We ran PET-OMat-S (machine-learned potential) on the point defect Zn_{Ga} in copper scandium gallium oxide Cu₂ScGaO₄ in P-3m1 (1/4 substitution) and found that its substitution energy is 1.24 eV.
We ran GGA-PBE on the point defect O_{C} in hafnium titanium carbide HfTiC₂ in R-3m (1/14 substitution) and found that its substitution energy is -4.23 eV.
When the point defect Sr_{Y} in intermetallic MgYAg in P31m (1/9 substitution) is calculated with r²SCAN, the substitution energy is 0.47 eV.
We ran PET-OMat-S+D3(BJ) (machine-learned potential) on Ga substituting for Sn in SnGe2O6 in C2/c (1 in 4) and found that its substitution energy is 1.06 eV.